Computed values

CH₂CN adsorbed on the Co(0001) surface by r2SCAN+rVV10//rev-vdW-DF2 (remark: the same calculation in rev-vdW-DF2 missed its lab check) -> formation energy (against CH4(g), NH3(g) and H2(g)) 2.96 eV
interstitial F in a non-crystalline In-Ga-Zn mixed oxide (In:Ga:Zn = 2:1:2 by moles of metal), at a site where it rests at charge -1 as a fluoride ion, with F bonded to In at 2.13 Å, In at 2.32 Å, Fermi level at the conduction band minimum, against ½F2 by HISS (remark: a learned potential made the glass; not checked against measurements; one site in one model) -> formation energy (charge -1) -3.68 eV
low-density amorphous InGaZnO₄ (mass density 5.53 g/cm³) containing an O_i defect, at a site where it rests at charge 0 as a peroxide ion, with O bonded to Ga at 1.86 Å, and O bonded to Zn at 2.12 Å, Zn at 2.14 Å, In at 2.22 Å, Fermi level at the conduction band minimum, against ½O2 by HSE06 (remark: a learned potential made the glass; not checked against measurements, and a related check on crystals missed; a single hole may be bound too weakly; one site in one model) -> formation energy (charge -1) 0.73 eV
cyclo[CCH2CH2CCHCH2CH2CH] adsorbed on Ir(211) by r2SCAN+rVV10//rev-vdW-DF2 (remark: the same calculation in rev-vdW-DF2 missed its lab check) -> formation energy (against CH4(g) and H2(g)) 6.32 eV
amorphous indium gallium oxide (In:Ga = 1:5 in atomic ratio) with interstitial chlorine, at a site where it rests at charge -1 as a chloride ion, with Cl bonded to In at 2.54 Å, Ga at 2.66 Å, Fermi level at the conduction band minimum, against ½Cl2 by HISS (remark: a learned potential made the glass; not checked against measurements; one site in one model) -> formation energy (charge -1) -1.21 eV
CHCCH* on Si-terminated CoSi₂(111) precovered with 16.1 Si*/nm², 1.12 nm² cell by RPBE//rev-vdW-DF2 (remark: the same calculation in rev-vdW-DF2 missed its lab check on clean surfaces) -> formation energy (against CH4(g) and H2(g)) 5.24 eV, change in adsorption energy from the clean surface (positive if weaker) 0.12 eV
Ru(CH3C(O)CHC(CH2)O)(acac)2 adsorbed on Ru(0001), acac: acetylacetonate by optB88-vdW//rev-vdW-DF2 (remark: the same calculation in rev-vdW-DF2 missed its lab check; close to its periodic image, so may depend on the cell's size) -> formation energy (against Ru(s), CH4(g), H2O(g) and H2(g)) 12.24 eV
CH₂C(O)CHC(CH)O on I-precovered Rh(111) (3.0 I/nm²), 1.01 nm² cell by RPBE//rev-vdW-DF2 (remark: the same calculation in rev-vdW-DF2 missed its lab check on clean surfaces) -> formation energy (against CH4(g), H2O(g) and H2(g)) 8.27 eV, change in adsorption energy from the clean surface (positive if weaker) 0.39 eV
CH₃CC adsorbed on the Cu(111) surface by optB88-vdW//rev-vdW-DF2 (remark: the same calculation in rev-vdW-DF2 missed its lab check) -> formation energy (against CH4(g) and H2(g)) 4.10 eV
C adatom on Ni/Si-terminated NiSi(111) at an initial Si adatom coverage of 7.8 nm⁻², 1.16 nm² cell by rev-vdW-DF2 (remark: this method missed its lab check on clean surfaces; the surface itself rearranges) -> formation energy (against CH4(g) and H2(g)) 1.51 eV, change in adsorption energy from the clean surface (positive if weaker) -0.46 eV
CH₂NCH surface species on an MoSi₂(112) slab (tetragonal, Si-terminated) by RPBE//rev-vdW-DF2 (remark: the same calculation in rev-vdW-DF2 missed its lab check) -> formation energy (against CH4(g), NH3(g) and H2(g)) 3.36 eV
Zn(C₂H₅) adsorbed on the Mo(110) surface by optB88-vdW//rev-vdW-DF2 (remark: the same calculation in rev-vdW-DF2 missed its lab check) -> formation energy (against Zn(s), CH4(g) and H2(g)) 0.75 eV
AlFI₃ adsorbed on the Al/Ir-terminated IrAl(110) surface by rev-vdW-DF2 (remark: this method missed its lab check; a bond is so stretched that an adsorbate may be little more than its pieces; some starts fell apart, so it may be short-lived) -> formation energy (against Al(s), HF(g), HI(g) and H2(g)) -7.52 eV
N on O's site in amorphous Ga2O3, at an O site originally bonded to Ga at 1.84 Å, Ga at 1.84 Å, Ga at 1.91 Å, Fermi level at the conduction band minimum, against ½N2 and ½O2 by HISS (remark: a learned potential made the glass; not checked against measurements, and a related check on crystals missed; one site in one model; may include the glass's own relaxation) -> formation energy (charge +1) 7.39 eV, formation energy (charge -1) 2.35 eV
SiHF on the Si/Ti-terminated C54 TiSi₂(131) surface (a < b < c setting) by rev-vdW-DF2 (remark: this method missed its lab check; some starts fell apart, so it may be short-lived) -> formation energy (against HF(g), SiH4(g) and H2(g)) -2.34 eV
W(C2H5)F4 adsorbed on W(110) by rev-vdW-DF2 (remark: this method missed its lab check; some starts fell apart, so it may be short-lived) -> formation energy (against W(s), CH4(g), HF(g) and H2(g)) -2.92 eV